Simulation summary

Ru2Ge (space group Pnma) by MACE-MPA-0 (machine-learned potential) → energy of formation -0.1 eV per atom
SrMgCu2 (space group #123) by SCAN+rVV10 (remark: doubtful: it includes the strain energy of another functional's geometry) → energy of formation 0.0 eV per atom
NiPdAl (space group #125), 2 + 2 superlattice by MACE-MPA-0 (machine-learned potential) → energy of formation -0.4 eV per atom
Zr2Ti2Ag (space group Cmmm), 1 + 1 superlattice by r2SCAN → energy of formation 0.0 eV per atom
MnFe6Pt (space group #25) by MACE-MPA-0 (machine-learned potential) → energy of formation 0.0 eV per atom
Al2NbVO8 (space group #51), 2 + 2 superlattice by LDA (remark: doubtful: it includes the strain energy of another functional's geometry) → energy of formation -2.9 eV per atom
MoWFe2Pt4 (space group #123), 2 + 2 superlattice by r2SCAN → energy of formation -0.3 eV per atom
Cs2Pb2AsP (space group #160), 1 + 1 superlattice by PBEsol → energy of formation -0.3 eV per atom
Au8CuAgIn2 (space group #51), 2 + 2 superlattice by PET-OMat-S (machine-learned potential) → energy of formation -0.1 eV per atom
LaPd2SbP (space group P4/nmm) by PBEsol → energy of formation -1.0 eV per atom
Cu3FeSe2S2 (space group #35), 1 + 1 superlattice by r2SCAN → energy of formation -0.3 eV per atom
Ti3Sn (space group #59) by MS-B86bl (remark: doubtful: it includes the strain energy of another functional's geometry) → energy of formation -0.3 eV per atom
Zr2SnPt (space group Amm2), 3 + 3 superlattice by MACE-MPA-0 (machine-learned potential) → energy of formation -0.7 eV per atom
Ti3Ta (space group #59) by r2SCAN → energy of formation 0.1 eV per atom
NbAgIrCu (space group #47) by RPA@r2SCAN → energy of formation 0.1 eV per atom
Ti2Zn3Rh3 (space group R-3m), 1 + 1 superlattice by HSE06 (remark: doubtful: it includes the strain energy of another functional's geometry) → energy of formation -0.5 eV per atom